Compound & Symmetry & System & Theory & Remark & Result \\
\hline
thermal ALD of Ru on Ru(10-15) using Ru(acac)2(CO)2 and H2O & - & doses: 10 Pa for 2 s then 100 Pa for 10 s, with 5 s purges, acac: acetylacetonate & a mean-field microkinetic model on rev-vdW-DF2 (worse than guessing on published processes) & this model missed its lab check; every site acts as a step edge in the model; the precursor already loosens a ligand as it lands; the model has no sink for the precursor's carbon, so any that stays limits growth; rests on which adsorbates are assumed to crowd each other; the precursor may go on decomposing, so the real window may end far lower; the film may be impure & lowest temperature of the ALD window (scanned from 50 to 400 °C) 200 °C \\
Mo(NH2)(PF3)* dissociation to Mo(NH)(PF3)* and H* on the Mo/N termination of β-Mo2N(001) & - & - & harmonic transition-state theory on optB88-vdW//rev-vdW-DF2 & the same calculation in rev-vdW-DF2 missed its lab check on barriers & log10 of the forward rate constant in s⁻¹ (200 °C) 2.2; log10 of the forward rate constant in s⁻¹ (300 °C) 4.1; log10 of the forward rate constant in s⁻¹ (400 °C) 5.4; log10 of the backward rate constant in s⁻¹ (300 °C, per site at unit coverages) 2.0 \\
regular Si-O bond near the interface of Si4O5N2 on Si(001) & - & 0.7 Å into the Si from interface 1, total charge 0, reaction: Si-O + H2 → Si-H + H-O & RPBE & one path at one site in one model; not checked against measurements & energy of the initial state relative to the neutral site alone and H2 in the gas 0.90 eV; energy of the transition state relative to the neutral site alone and H2 in the gas 1.98 eV; energy of the final state relative to the neutral site alone and H2 in the gas 0.91 eV \\
Fe on In's site with added H near the interface of amorphous Al2O3 on bixbyite In2O3(001) & - & 3.7 Å into the bixbyite In2O3 from interface 1 & TASK & one site in one model; one charge is only metastable; the same calculation in HSE06 missed its lab check & transition level above valence band of bixbyite In2O3 (+1/0) 2.87 eV \\
YRh3B2 & P6/mmm & r2SCAN structure & LAK & - & product ρλ of resistivity and mean free path (constant mean free path, along a) 29.8 ×10⁻¹⁶ Ω m²; product ρλ of resistivity and mean free path (constant mean free path, along c) 5.76 ×10⁻¹⁶ Ω m²; product ρλ of resistivity and mean free path (constant mean free path, from the conductivity's mean over directions) 12.5 ×10⁻¹⁶ Ω m² \\
fluorite CaF2 & - & calcium-site lanthanum, in its lowest form at each charge & HSE & the supercell may bias an open shell's anisotropy; not checked against measurements & slope of the formation energy with tensile biaxial strain in the (001) plane (charge 0, minimum over orientations) -127 meV/%; slope of the formation energy with tensile biaxial strain in the (001) plane (charge 0, maximum over orientations) -86 meV/%; slope of the formation energy with tensile strain under uniaxial stress along [110] (charge 0, minimum over orientations) -33 meV/%; slope of the formation energy with tensile strain under uniaxial stress along [110] (charge 0, maximum over orientations) -22 meV/% \\
CH3N(C)CHCH2(ads) on CoAl(110) with Al/Co termination & - & - & RPBE//rev-vdW-DF2 & the same calculation in rev-vdW-DF2 missed its lab check & formation energy (against CH4(g), NH3(g) and H2(g)) 5.23 eV \\
aqueous cleavage of the Hf-O bond of Hf(OH)3-OZr(OH)3 (a cluster model of doped or mixed HfO2) by acid hydrolysis with H3O⁺ & - & 3 further explicit waters, etchant at 1 mol/L, hydrolysis & ωB97M-V/SMD//B3LYP-D4 & this method missed its lab check; the metal has fewer neighbors than in many solids, so may react far more easily than its film; the metal may hold too few waters; ωB97M-V's barriers on metals are below measured ones; forms with a further bridge, which can be much lower, were left out & gas-phase electronic part of the Gibbs energy barrier at 25 °C 89.2 kJ/mol; continuum solvation part of the Gibbs energy barrier at 25 °C -35.4 kJ/mol; zero-point part of the Gibbs energy barrier at 25 °C 2.9 kJ/mol; thermal enthalpy part of the Gibbs energy barrier at 25 °C -3.6 kJ/mol; entropic (-TΔS) part of the Gibbs energy barrier at 25 °C 6.9 kJ/mol \\
isolated slab with 5 metal-atom layers built from bulk ferroelectric Pca21 HfO2 in the (111) orientation & - & polar axis c, with 1 × (O²⁻ added on the positive face and O²⁻ taken off on the negative face) per 45 Å² cell & r2SCAN+rVV10 & not checked against measurements; includes the effect of the field from its faces' net charge & excess energy per surface area (mean of both faces, relative to the crystal) 1.864 J/m²; energy relative to the bulk monoclinic (P21/c) phase 567.4 meV per cation; energy change from the bare film (per pair of charges put on the faces, negative if favorable) 0.567 eV \\
gas-phase dissociative electron attachment e⁻ + Si(O)MeF → Si(O)Me + F⁻ & - & - & PBE0-D3(BJ)//ωB97X-D3(BJ) & not checked against measurements & thermochemical threshold energy at 0 K 2.99 eV \\
gas-phase dissociation Ru(allyl)I(CO) → Ru(allyl)(CO) + I & - & - & B2GP-PLYP-D3(BJ)//ωB97X-D3(BJ) & not checked against measurements & bond dissociation energy at 0 K 3.13 eV \\
gas-phase reaction SiH2(NHtBu)2 + HF → SiHF(NHtBu)2 + H2 & - & - & ωB97M(2)//PBE0-D3(BJ) & not checked against measurements; the barrier from the reactants' complex may be much higher & activation enthalpy at 298 K (one step, from separated reactants) 110.2 kJ/mol \\